DFT results

## zinc blende copper monochloride [F-43m]
r²SCAN+rVV10 results
mass density: 4.36 g/cm3
energy relative to competing phases: 55 meV atom⁻¹
E_coh: 3.30 eV per atom
experiment: density 4.136 g/cm³ (zincblende), cohesive energy 143 kcal/mol (four-coordinate structure)